Simulation summary

r²SCAN run on wurtzite AlN alloyed with Y at 8.33% of the cation sites, (0001) film at 0% biaxial strain, one quasi-random Al44Y4N48 cell (remark: not checked against measurements) finished: lattice constant a = 3.170 Å, lattice constant c = 5.028 Å
transition-state theory on rev-vdW-DF2//r2SCAN+rVV10 run on bare W(110), hexamethyldisilazane adsorbed, 1.13 nm² cell (remark: this method missed its lab check on desorption) finished: Arrhenius activation energy of molecular desorption (250 °C) = 0.72 eV, log10 of the rate constant of molecular desorption in s⁻¹ (150 °C) = 10.9, log10 of the rate constant of molecular desorption in s⁻¹ (250 °C) = 12.6
scalar-relativistic CCSD(T) run on isolated neutral Li–V atom pair, lowest electronic state found, relative to the separate atoms (remark: not checked against measurements; less sure, as one determinant describes the pair poorly) finished: interaction energy (1.6 Å apart) = 1.634 eV, interaction energy (1.8 Å apart) = 0.368 eV, interaction energy (2 Å apart) = -0.352 eV, interaction energy (2.2 Å apart) = -0.732 eV
GGA-PBEsol run on polar orthorhombic (Pca21) Hf0.5Zr0.5O2 with Fe on 12.5% of the cation sites and compensating vacancies on 3.12% of the O sites, stress-free, one quasi-random Hf14Zr14Fe4O62 cell, uniform polarization reversal with the polar and spacer layers swapping roles (remark: not checked against measurements; an electronic state is unsure) finished: switching barrier = 67.6 meV per formula unit, energy of the reversed state relative to the start, with the dopants left in place = 42.8 meV per formula unit, spontaneous polarization (half the charge switched along c) = 45.3 μC/cm²
HSE06 ΔSCF on r2SCAN geometries run on C [Fd-3m], B–B complex (B_C–B_C), charge 0, atom: C with 1 B at 1.53 Å and 3 C at 1.53 to 1.57 Å, 1.5 Å from the defect (remark: such values missed their lab check) finished: core-level C 1s binding-energy shift (relative to the perfect crystal) = -0.91 eV
r2SCAN + SOC + Boltzmann transport run on LaOs2Si2 [I4/mmm] (remark: the same calculation in r2SCAN missed its lab check) finished: phonon-limited resistivity at 373 K (along a) = 39.0 μΩ cm, phonon-limited resistivity at 373 K (along c) = 17.3 μΩ cm, phonon-limited resistivity at 373 K (averaged over directions) = 27.5 μΩ cm
rev-vdW-DF2 run on the reaction Ru(cyclo[CCHCHCHCH])(C2H5)(CO)2* → Ru(C2H5)(CO)2* + cyclo[CCHCHCHCH]* on Ru(0001) (remark: this method puts whole depositions too far uphill; a ligand is bound by another atom than usual) finished: reaction energy (each species adsorbed separately) = 0.67 eV
HISS run on O vacancy near an interface of the Hf0.5Zr0.5O2/SiO2/Si(001) stack, 0.9 Å into the amorphous SiO2 from interface 2, the first interface of SiO2 with Hf0.5Zr0.5O2, total charge +1, reaction: H in the O vacancy → the vacancy + H on a nearby anion (remark: one path at one site in one model; not checked against measurements) finished: forward barrier = 3.12 eV, reverse barrier = 0.81 eV, reaction energy (final less initial state) = 2.31 eV
transition-state theory on rev-vdW-DF2//r2SCAN+rVV10 run on a-HfO2 with a surface OH coverage of 6.7 per nm², reaction C4H12NSi* + H2O → C4H13NOSi + H* at a full inhibitor layer of bis(dimethylamino)dimethylsilane (bound by SiMe2(NMe2)2 + H* → SiC4H12N* + C2H7N; 1.7 per nm²), 1.19 nm² cell, gas at 10 Pa (remark: r2SCAN+rVV10 missed its lab check on layers' densities and losses; one patch of a glass that a learned potential made; the saddle covers only part of the step; with estimated vibrations) finished: log10 of the net rate per site in s⁻¹, ignoring competing reactions (150 °C) = -10.7, log10 of the net rate per site in s⁻¹, ignoring competing reactions (250 °C) = -8.5, log10 of the net rate per site in s⁻¹, ignoring competing reactions (350 °C) = -7.0, log10 of the net rate per site in s⁻¹, ignoring competing reactions (450 °C) = -5.9
r2SCAN on r2SCAN+rVV10 geometries run on α-cristobalite SiO2(101) surface with 4.9 single silanol groups per nm², C atom (in C9H16HfN2; bonded to 2 H and N) of the adsorbed product of the step O-Hf(C5H5)(NMe2)2* + H → O-Hf(C5H5)(NMe2)(NMeCH2)* + H2 (earlier: HfCp(NMe2)3 binds at O-H and loses NMe2 as HNMe2), coverage 0.61 per nm² (remark: the product may have lower forms) finished: Bader charge of C (ground state) = 0.44 e, Bader charge of C (with the core hole, counting its charge) = -0.61 e, local spin moment of C (ground state) = 0.36 μB, local spin moment of C (with the core hole) = 0.27 μB, adsorbate's gain of Bader electrons with the core hole (which overstates the charge transfer) = 0.10
LAK + Boltzmann transport with a constant relaxation time run on LuNiGa2 [Cmcm], r2SCAN structure, axes a < c < b (remark: the same calculation in r2SCAN missed its lab check on Hall coefficients for a constant mean free path) finished: ordinary weak-field Hall coefficient at 295 K (negative if electron-like) (field along a) = 1.25 ×10⁻¹⁰ m³/C, ordinary weak-field Hall coefficient at 295 K (negative if electron-like) (field along b) = 4.96 ×10⁻¹⁰ m³/C, ordinary weak-field Hall coefficient at 295 K (negative if electron-like) (field along c) = 3.71 ×10⁻¹⁰ m³/C, ordinary weak-field Hall coefficient at 295 K (negative if electron-like) (averaged over directions) = 3.31 ×10⁻¹⁰ m³/C
r2SCAN+rVV10 on rescaled PBEsol geometries run on Cu [Fm-3m], step running along the [001] direction on the (110) facet, unreconstructed, one layer high, from the vicinal (430) surface with terraces 8.8 Å wide (remark: rough, as it depends on the slab's thickness; such dipoles came out smaller than the few measured ones) finished: step dipole moment per period (positive if it lowers the work function) = 0.024 D
transition-state theory on PBE0-D3(BJ) on r2SCAN+rVV10 geometries run on amorphous SiOCN with 11% H (modelled as Si40O40N18C10H14), one Ar atom (remark: not checked against measurements; the glass is a bond-switching model; uncertain by an order of magnitude or more; a real film may be far more permeable) finished: log10 of the permeability in mol/(m s Pa) (dilute gas, 200 °C, median over 5 cells) = -25.0, log10 of the permeability in mol/(m s Pa) (dilute gas, 400 °C, median over 5 cells) = -21.8
rev-vdW-DF2 on r2SCAN+rVV10 geometries run on one Na atom on free-standing monolayer 1T-TiS2 with one S vacancy in the upper face (remark: not checked against measurements) finished: barrier to pass through the sheet from where it lands (from above) = 3.72 eV, barrier to pass through the sheet from where it lands (from below) = 3.68 eV
r²SCAN run on β-Ga2O3 [C2/m], As at an interstitial site (As_i) (remark: this charge state isn't settled) finished: Bader charge of the As atom (defect charge +5) = 2.92 e, Bader charge of the As atom (defect charge +3) = 1.79 e, Bader charge of the As atom (defect charge +1) = 0.78 e, Bader charge of the As atom (defect charge -1) = 0.00 e
rev-vdW-DF2//r2SCAN+rVV10 run on Si(111) terminated with one H per outermost Si atom, etch step (*Si)3SiF + H2O2(g) → (*Si)2SiF(OH) + *Si(OH) (H2O2 breaking the Si-Si back bond), 1.15 nm² cell (remark: not checked against measurements) finished: reaction energy (from the separated reactants to the product) = -3.43 eV
HSE06 on r2SCAN geometries run on amorphous InGaZnO4 of low density (5.53 g/cm³), O atom (bonded to 3 In and 1 Zn at 1.98 to 2.32 Å), defect-free, quenched sample 4 (remark: such values missed their lab check; a learned potential made the glass) finished: quadrupole coupling C_Q of ¹⁷O = -2.60 MHz
TASK on r2SCAN geometries run on GaN (P63mc) with O on 6.25% of the N sites (2.7×10²¹ cm⁻³), periodic array of neutral dopants, at the undoped r2SCAN lattice, no spin-orbit coupling (remark: not checked against measurements) finished: shift of the valence band edge on doping (aligned at the host's cores) = -0.100 eV, spectral weight kept by the valence band edge = 90 %, share of the valence band edge on O = 0.6 %, shift of the conduction band edge on doping (aligned at the host's cores) = -0.478 eV, spectral weight kept by the conduction band edge = 91 %, share of the conduction band edge on O = 5.8 %
LAK on r2SCAN geometries run on a-InGaO (In:Ga = 1:1), 36 In atoms, defect-free, quenched sample 4 (remark: such values missed their lab check, which had only other elements; a learned potential made the glass) finished: mean size of the quadrupole coupling C_Q of ¹¹⁵In (over all) = 214 MHz, mean size of the quadrupole coupling C_Q of ¹¹⁵In (over the 16 bonded to 5 O) = 223 MHz, mean size of the quadrupole coupling C_Q of ¹¹⁵In (over the 15 bonded to 6 O) = 203 MHz, mean size of the quadrupole coupling C_Q of ¹¹⁵In (over the 3 bonded to 7 O) = 159 MHz
transition-state theory on r2SCAN+rVV10 run on a-Al2O3 with a surface OH coverage of 7.2 per nm², reaction O-H* + MoCp2H2 → O-MoH2(C5H5)* + CpH (MoCp2H2 = bis(cyclopentadienyl)dihydridomolybdenum) at a full inhibitor layer of acetic acid (bound by AcOH + OH* → C2H3O2* + H2O; 5.4 per nm²), 1.11 nm² cell, gas at 10 Pa (remark: not checked against measurements; one patch of a glass that a learned potential made; the reference layer relaxed to a lower form; the slab has a lower form; with estimated vibrations) finished: log10 of the prefactor of the reaction from the adsorbed state in s⁻¹ (250 °C) = 12.3, log10 of the rate constant of the reaction from the adsorbed state in s⁻¹ (250 °C) = -27.1
rev-vdW-DF2 run on an adlayer of SiH3 on Si-terminated TiSi(210) (axes b < c < a), 0.97 nm² cell finished: work function (1.0 per nm²) = 4.35 eV, mean Bader charge per adsorbate (1.0 per nm²) = -0.44 e, work function (2.1 per nm²) = 4.22 eV, mean Bader charge per adsorbate (2.1 per nm²) = -0.48 e, work function (3.1 per nm²) = 4.08 eV, mean Bader charge per adsorbate (3.1 per nm²) = -0.48 e
HSE06 run on H_i near the a-Al2O3/a-In3GaZn2O8 interface, 5.8 Å into the amorphous Al2O3 from interface 1, bonded to 1 O at charge +1, bonded to 2 Al at charge -1, Fermi level at the VBM of amorphous In3GaZn2O8, against H2 molecules (remark: one site in one model; its depth differs with its charge; not checked against measurements) finished: formation energy (charge +1) = -2.62 eV, formation energy (charge -1) = 4.44 eV
RPBE run on interfacial Ru in the Cu(111)/N-TiN(111) coincidence interface (N-terminated TiN), one solute atom per 0.66 nm², matched at 4:3 surface cells, rotated by 30°, TiN strained by -2.4% and -2.4% (remark: not checked against measurements; an idealized interface, with no sites tried inside the TiN; the two sides sheared, so it depends on the coverage) finished: segregation energy from a substitutional site in bulk Cu (negative if bound) (most stable site) = -0.35 eV
r2SCAN + defect scattering theory run on Al3Sc [Pm-3m], Nb incorporated on the Al sublattice (Nb_Al) (remark: not checked against measurements) finished: residual resistivity in the dilute limit = 26.3 μΩ cm per at.%